a-InGaZnO4 at a low density of 5.53 g/cm³, O atom (bonded to 1 In and 2 Ga; 2.97 Å from the defect) at an O vacancy holding two H (charge +2; as one H on metal and a hydroxyl; the missing O was bonded to 1 In and 2 Ga; nearest metals Ga at 1.7 Å, In at 2.2 Å, Ga at 2.5 Å, Zn at 3.0 Å and Ga at 3.5 Å); HSE06 on r²SCAN geometries (remark: such values missed their lab check; a learned potential made the glass); oxygen-17 quadrupolar coupling C_Q 3.96 MHz